r²SCAN+rVV10 run on Cd4TeSeS2 (I-42m), (001)-oriented surface, terminated by half a plane of Cd over 2 S and, on the other side, terminated by half a plane of Cd over TeSe finished: mean surface energy = 0.58 J/m², mean tensile surface stress averaged over directions = 0.0 N/m
r²SCAN+rVV10 run on ordered ZnTe0.5Se0.5 (Cm), (30-1)-oriented surface, terminated by Zn3Te2Se2 over Zn and, on the other side, terminated by Zn over Zn3Te2Se2 finished: mean surface energy = 0.49 J/m², mean tensile surface stress averaged over directions = 0.4 N/m
r2SCAN run on Nb7S8 (niobium sulfide) (P3m1), (0001)-oriented surface, terminated by S over 3 Nb and, on the other side, terminated by 3 S over 4 Nb finished: mean surface energy = 1.21 J/m², mean tensile surface stress averaged over directions = 0.3 N/m
r2SCAN run on Sr-Mg-Ag compound Sr4Mg3Ag (P4/mmm), (001)-oriented surface, terminated by Mg over Sr, Mg, Sr and Ag and, on the other side, terminated by Sr over Mg, Sr and Ag finished: mean surface energy = 0.63 J/m², mean tensile surface stress averaged over directions = 0.6 N/m
r2SCAN run on Zr-Fe-Zn compound ZrFe2Zn20 (Fd-3m), (100)-oriented surface, terminated by Zn (out of Fe2Zn2) over 4 Zn and, on the other side, terminated by Zn over Fe2Zn (out of Fe2Zn2) and Zn finished: mean surface energy = 1.40 J/m², mean tensile surface stress averaged over directions = 0.9 N/m
r2SCAN run on Nb-Zn compound Nb6Zn7 (R-3m), (0001)-oriented surface, terminated by Nb over Zn and, on the other side, terminated by 3 Zn over Nb finished: mean surface energy = 2.12 J/m², mean tensile surface stress averaged over directions = 1.9 N/m
r2SCAN run on PuRu3B2 (plutonium ruthenium boride) (P6/mmm), (0001)-oriented surface, terminated by PuB2 over 3 Ru and, on the other side, terminated by 3 Ru over PuB2 finished: mean surface energy = 2.66 J/m², mean tensile surface stress averaged over directions = 1.0 N/m
r2SCAN run on Zr2Ni2InSb (zirconium nickel indium antimonide) (I-42d), (112)-oriented surface, terminated by 2 Zr over 2 Ni and, on the other side, terminated by InSb over 2 Ni finished: mean surface energy = 1.79 J/m², mean tensile surface stress averaged over directions = 1.1 N/m
r2SCAN run on Ca2ZnSi3 (calcium zinc silicide) (Fmmm), (001)-oriented surface, terminated by 2 Ca over ZnSi and, on the other side, terminated by ZnSi over 2 Si finished: mean surface energy = 1.15 J/m², mean tensile surface stress averaged over directions = 0.4 N/m
r2SCAN run on Y10Sn3Sb3 (yttrium tin antimonide) (P-62m), (0001)-oriented surface, terminated by Y3Sb3 over 2 Y and, on the other side, terminated by 2 Y over Y3Sn3 finished: mean surface energy = 0.97 J/m², mean tensile surface stress averaged over directions = 0.6 N/m
r2SCAN run on SrMg4Pd (Pmma), (101) surface, ending in Mg over Sr and, on the other side, ending in Sr over Mg finished: mean surface energy = 0.73 J/m², mean tensile surface stress averaged over directions = 0.5 N/m
r²SCAN+rVV10 run on C8H8BF2LiN2O4 (P21/m), (110)-oriented surface, terminated by F over H (out of CH2), BO (out of BOF), F (out of NF), C, H, COH (out of COH3), CO (out of COH) and C2H and, on the other side, terminated by H (out of COH) over 2 H (out of COH3), N (out of NF), C, F, C, CH (out of CH2), CH2, C, BO (out of BOF) and C finished: mean surface energy = 0.22 J/m², filled surface states above valence top = 0.95 eV, empty surface states below conduction bottom = 0.67 eV, mean tensile surface stress averaged over directions = 0.0 N/m
r²SCAN+rVV10 run on Ba3InO (barium indium oxide) (Pm-3m), (111)-oriented surface, terminated by O over Ba3In and, on the other side, terminated by Ba3In over O finished: mean surface energy = 0.74 J/m², mean tensile surface stress averaged over directions = -0.2 N/m
r2SCAN run on Sr2Mn3As2O2 (I4/mmm), (001)-oriented surface, terminated by As over 2 Mn and, on the other side, terminated by Sr over MnO2 finished: mean surface energy = 1.29 J/m², mean tensile surface stress averaged over directions = 0.5 N/m
r2SCAN run on La3Gd5O12 (lanthanum gadolinium oxide) (I212121), (111)-oriented surface, terminated by 3 O over 6 O and, on the other side, terminated by 2 O over O finished: mean surface energy = 0.86 J/m², filled surface states above valence top = 0.37 eV, empty surface states below conduction bottom = 0.41 eV, mean tensile surface stress averaged over directions = 0.6 N/m
r2SCAN run on Zr2FeNiIr2Al2 (P-4m2), (100)-oriented surface, terminated by ZrFeIrAl over ZrNiIrAl and, on the other side, terminated by ZrNiIrAl over ZrFeIrAl finished: mean surface energy = 1.90 J/m², mean tensile surface stress averaged over directions = 3.3 N/m